First-principles data

optB88-vdW run on LaCu4Ga6 (space group P-6m2), Si substituting for Ga (12-fold site), 1 in 18 finished: density of states within about 0.4 eV of the Fermi energy = 0.323 states/eV per atom
DFT-PBEsol run on Co3Si2 (space group P-6m2), neutral V_{Si} (8-fold site), calculated in a cell of 30 atoms finished: density of states within about 0.4 eV of the Fermi energy = 1.148 states/eV per atom, spin polarization near EF = -32.93 %, net magnetic moment of the simulation cell (spin only) = 9.559 μB, maximum spin magnetic moment on a single atom = 0.709 μB
HSE06+D3(BJ) run on 2H-TaS2 (space group P63/mmc), Hf substituting for Ta, 12.5% Hf (remark: doubtful: the cells may differ in a second way, such as a distortion that only some of them made, so their differences needn't come from the stated change) finished: density of states within about 0.4 eV of the Fermi energy = 0.367 states/eV per atom
DFT-PBEsol run on SnSi6C4Ge3 (space group Cm), neutral C vacancy (site 2 of 4), 42-atom cell finished: density of states within about 0.4 eV of the Fermi energy = 0.196 states/eV per atom
DFT (r2SCAN) run on Y5ScIn2N2 (space group I4/mmm) finished: density of states within about 0.4 eV of the Fermi energy = 0.415 states/eV per atom, ΔH_mix relative to Sc3InN (Pm-3m) and Y3InN (Pm-3m) = 14.41 meV atom⁻¹
DFT (r2SCAN) run on ordered W0.25Mo0.75P1.5As0.5 (space group Cm) finished: density of states within about 0.4 eV of the Fermi energy = 0.178 states/eV per atom
HSE06+D3(BJ) run on Sb4Se3 (space group R-3m), Te_{Se} (site 3 of 3), doped with 5.56% tellurium finished: density of states within about 0.4 eV of the Fermi energy = 0.083 states/eV per atom
hybrid DFT (HSE06) run on GeSiC (space group P-3m1), neutral V_{C}, calculated in a cell of 24 atoms finished: density of states within about 0.4 eV of the Fermi energy = 0.099 states/eV per atom
hybrid DFT (HSE06) run on rock-salt InAs, Si_{In}, 1/16 substitution (remark: doubtful) finished: density of states within about 0.4 eV of the Fermi energy = 0.445 states/eV per atom
DFT-PBEsol run on AlB2-type MgB2 (space group P6/mmm), Zn substituting for Mg, 1 in 24 finished: density of states within about 0.4 eV of the Fermi energy = 0.217 states/eV per atom
DFT-PBEsol run on HfIrRh2 (space group P4/mmm) finished: density of states within about 0.4 eV of the Fermi energy = 0.850 states/eV per atom
OFR2 run on Zr12AgAl3 (space group P4/mmm) finished: density of states within about 0.4 eV of the Fermi energy = 0.945 states/eV per atom
HSEsol run on gray tin (Sn), Al_{Sn}, doped with 6.25% aluminum finished: density of states within about 0.4 eV of the Fermi energy = 0.165 states/eV per atom
DFT-PBEsol run on Y2PdAg (space group Fm-3m) finished: density of states within about 0.4 eV of the Fermi energy = 0.718 states/eV per atom
DFT-PBEsol run on ordered V3Sn0.5Ge0.5 (space group Pm-3), Si_{Ge}, 1/4 substitution finished: density of states within about 0.4 eV of the Fermi energy = 1.276 states/eV per atom
optB88-vdW run on La2Ir3RhGe4 (space group P-4m2), neutral Rh-on-Ge antisite (site 1 of 3), 30-atom cell finished: density of states within about 0.4 eV of the Fermi energy = 0.578 states/eV per atom
DFT (r2SCAN) run on MoPt4 (space group C2/m), Ni substituting for Pt, 1 in 24 finished: density of states within about 0.4 eV of the Fermi energy = 0.885 states/eV per atom
BEEF-vdW run on Mo3MnAl2C2 (space group Cm) finished: density of states within about 0.4 eV of the Fermi energy = 0.506 states/eV per atom, spin polarization near EF = -17.82 %, maximum spin magnetic moment on a single atom = 2.077 μB
hybrid DFT (HSE06) run on Au6Cu5 (space group Immm) finished: density of states within about 0.4 eV of the Fermi energy = 0.233 states/eV per atom
optB86b-vdW run on Ti2ZrCoRh2 (space group I4mm) finished: density of states within about 0.4 eV of the Fermi energy = 0.923 states/eV per atom
vdW-DF3-opt2 run on Y3ZnGa3Ge2 (space group P31m), neutral O_{i}, calculated in a cell of 27 atoms finished: density of states within about 0.4 eV of the Fermi energy = 0.386 states/eV per atom
hybrid DFT (HSE06) run on Ba4Ge2O (space group P21/m), As substituting for Ge (site 2 of 2), 12.5% As finished: density of states within about 0.4 eV of the Fermi energy = 0.255 states/eV per atom
optPBE-vdW run on Ti5AuIn4 (space group P4/mmm), neutral In_{Ti} (site 2 of 3), calculated in a cell of 40 atoms finished: density of states within about 0.4 eV of the Fermi energy = 0.907 states/eV per atom
hybrid DFT (HSE06) run on La2YPt2 (space group P4/mbm), neutral Pt vacancy, 30-atom cell finished: density of states within about 0.4 eV of the Fermi energy = 0.818 states/eV per atom